First-principles data

According to DFT-PBEsol, stishovite (silica) (pressurized to 4 GPa) has a bulk modulus of 312 GPa. In the lab, SiO2 (stishovite, P42/mnm) shows a bulk modulus of 288 GPa (isothermal, based on K' = 6). According to PET-MAD-S 1.6 (machine-learned potential), Nb2AsP [P-6m2] has a bulk modulus of 163 GPa. According to DFT-PBEsol, Ta2CoNi [#47] has a bulk modulus of 235 GPa. At the DFT-PBEsol level, cubic aluminum antimonide (pressurized to 4 GPa) shows a bulk modulus of 71 GPa. Measurements on AlSb (F-43m) at ambient pressure find a bulk modulus of 58.17 GPa. At the DFT-PBEsol level, ordered Sn0.25Si0.75 [#160] shows a bulk modulus of 74 GPa. At the DFT-PBEsol level, wurtzite zinc oxide [#186] shows a bulk modulus of 145 GPa. In experiments on ZnO (P63mc), the bulk modulus is 142.6 GPa (wurtzite). At the DFT-PBEsol level, LuTi3H8 [#221] shows a bulk modulus of 134 GPa. According to DFT (LDA), NiCuAl2 [#123] has a bulk modulus of 165 GPa. According to DFT-PBEsol, ScCo2Si2 [#139] has a bulk modulus of 171 GPa. According to PET-OMat-S (machine-learned potential), Hf2TaWN2 [#99] has a bulk modulus of 195 GPa. At the DFT-PBEsol level, CdHgTe2 [P-4m2] shows a bulk modulus of 42 GPa. According to DFT-PBEsol, chalcopyrite lithium indium telluride [#122] has a bulk modulus of 26 GPa. According to DFT-PBEsol, body-centered cubic vanadium has a bulk modulus of 198 GPa. In the lab, V (Im-3m) shows a bulk modulus of 155 GPa (298 K). According to DFT-PBEsol, B2 TiRe has a bulk modulus of 250 GPa. At the DFT-PBEsol level, zinc-blende gallium arsenide shows a bulk modulus of 69 GPa. Measurements on it find a bulk modulus of 75.3 GPa (zincblende). According to PET-OMAD-S (machine-learned potential), barium hexafluorogermanate [#166] has a bulk modulus of 54 GPa.